Simulation summary

With HSE06, we obtain for nitrogen substituting for oxygen together with added fluorine near the amorphous Al2O3/amorphous InGaZnO4 interface (6.5 Å into the amorphous InGaZnO4 from interface 1) (remark: one site in one model; includes a wider rearrangement of the stack; its depth differs with its charge; not checked against measurements) a fluorine binding energy with respect to interstitial F 6.3 Å into amorphous InGaZnO4 (positive = bound), Fermi level at the conduction-band minimum of amorphous InGaZnO4 of 0.30 eV.